Simulation summary

PET-OMat-S (machine-learned potential) gives neutral phosphorus on the iron site in SrFe₂P₄ in #139 (28-atom cell, from the pure elements) a defect formation energy of 3.0 eV.
GGA-PBEsol predicts that boron incorporated on the beryllium sublattice in BeCN₂ in #122 (1 in 12) has a calculated largest energy gap near the Fermi level of 3.279 eV and a calculated HOMO-LUMO gap of 0.000 eV.
BLYP gives Zn substituting for Ni in AuNiBi in F-43m (1 in 8) (remark: doubtful) a DOS near EF (about ±0.4 eV) of 0.505 states/eV per atom.
r²SCAN predicts that TiHf₂NbC₄ in #10 has a unit cell dimension a of 5.536 Å, a unit-cell edge length b of 3.203 Å and a unit-cell edge length c of 5.541 Å.
HSEsol predicts that a neutral Ti interstitial in TiNb2WC2 in Pm (24-atom cell) has a DOS near EF (about ±0.4 eV) of 0.336 states/eV per atom.
LMBJ gives Rb₂Li₂Zn₂Te₃S in #5 a calculated band gap Eg of 2.6 eV.
DFT-LDA predicts that La₄Pt₄MgIn in #83 has a bulk modulus of 95 GPa.
r²SCAN predicts that iron incorporated on the cobalt sublattice (site 3 of 6) in Co₆NiCu₅ in #6 (1 in 12) has a unit cell dimension a of 4.376 Å, a unit-cell edge length b of 4.084 Å, a unit-cell edge length c of 7.507 Å, a ⟨dNN⟩ (dopant site, 12-fold coordination) of 2.513 Å and a relative variation of the volume per atom of 0.544 %.
HISS+SOC gives Ga₂Al₂P₃As(112̄0) surface in #156 (3.9 Å film) an electron affinity of 3.5 eV.
PET-OMAD-S (machine-learned potential) predicts that a neutral Ti vacancy (site 2 of 2) in Ti3Nb3Ir2 in Pmm2 (32-atom cell, from the pure elements) has a defect formation energy of 2.8 eV.
PET-OMat-S (machine-learned potential) gives tin incorporated on the phosphorus sublattice (site 2 of 2) in CsSiP₂O₇F in #4 (1 in 8) a ΔE_sub of 5.3 eV.
r2SCAN+SOC predicts that Hf substituting for Y (next to 5 P and 1 Se) in Y4P3Se in I4/mmm (1 in 16) has a DOS near EF (about ±0.4 eV) of 0.244 states/eV per atom.